Calculated properties

Q: What does DFT (r2SCAN) give for Ru3RhAl4 (P4/mmm)?
A: The nearest neighbours (Ru–Al) is 2.56 Å and the nearest neighbours (Rh–Al) is 2.60 Å.

Q: What does r²SCAN+U give for SrMn3(PO4)3 (Imma)?
A: The theoretical least direct gap slope with log volume is -1.11 eV, the log moment slope with log volume is 0.10 and the hydrostatic bulk modulus is 106 GPa.

Task: estimate the r²SCAN+rVV10 result for C3H14N2O11S2U (No. 2).
Answer: formation energy -1.11 eV/atom

Task: estimate the DFT (r2SCAN) result for PrPd2Si2 (I4/mmm).
Answer: absorption of a small sphere in water (400 to 700 nm) 26 μm²/μm³ and absorption of a small sphere in water (700 to 1350 nm) 6.1 μm²/μm³

Q: What does r²SCAN+rVV10 give for Rb3Sc2UTe6 (No. 12)?
A: The energy above hull is 10 meV/atom, the cohesive energy is 4.05 eV/atom, the density is 5.27 g/cm³ and the formation energy with spin-orbit coupling is -1.371 eV/atom.

Task: estimate the r²SCAN+rVV10 result for Ba2RhN (P4/mmm).
Answer: electrons outside the atoms per formula unit 0.08

Q: What does r²SCAN+U give for Pb2MnV2O8(OH) (P21/m)?
A: The bulk modulus is 70 GPa.

Task: estimate the DFT (r2SCAN) result for YCu12 (No. 139).
Answer: interband ε2 (3 eV) 12 and interband ε2 (5 eV) 4.5

Q: What does hybrid DFT (HSE06) give for AcCr(PO4)2 (No. 147)?
A: The theoretical least direct gap is 5.44 eV and the theoretical band gap with spin-orbit coupling is 5.38 eV.

Task: estimate the DFT (r2SCAN) result for Ti8C3ON4 (No. 166).
Answer: colour CIELAB (L*) 65, colour CIELAB (a*) 9, colour CIELAB (b*) 6 and colour CIELAB (C*) 11

Q: What does DFT (r2SCAN) give for Ca2MgPtO6 (No. 12)?
A: The states at the Fermi level is 0.33 per eV per atom.

Task: estimate the r²SCAN+SOC result for orthorhombic BaCl2 (No. 62).
Answer: valence spin splitting 0.00 meV, valence spin splitting coefficient α 0.00 eV Å, conduction spin splitting 0.00 meV and conduction spin splitting coefficient α 0.00 eV Å

In experiments on WO3 (P21/c), the formation enthalpy is -201.45 kcal/mol, or -2.1839 eV/atom (298 K, yellow form).
Task: estimate the DFT (r2SCAN) result for WO3 (No. 6).
Answer: formation energy -2.25 eV/atom

Task: estimate the r²SCAN+SOC result for Zn(H2PO2)2·H2O (No. 14).
Answer: valence spin splitting 0.00 meV, valence spin splitting coefficient α 0.00 eV Å, conduction spin splitting 0.00 meV and conduction spin splitting coefficient α 0.00 eV Å

Task: estimate the r²SCAN+U shifted to the HSE06 gap result for CaNi2O3(O2) (No. 59).
Answer: refractive index at 589 nm (along a) 3.22, refractive index at 589 nm (along b) 2.70 and refractive index at 589 nm (along c) 2.11

Q: What does DFT (r2SCAN) give for tetragonal LaFeAsO?
A: The electrons per atom (filled shells, As 4s) is 1.7, the band centre from the valence band top (filled shells, As 4s) is -11.31 eV, the electrons per atom (filled shells, As 4p) is 4.1, the band centre from the valence band top (filled shells, As 4p) is -3.22 eV, the electrons per atom (filled shells, O 2p) is 4.7 and the band centre from the valence band top (filled shells, O 2p) is -3.99 eV.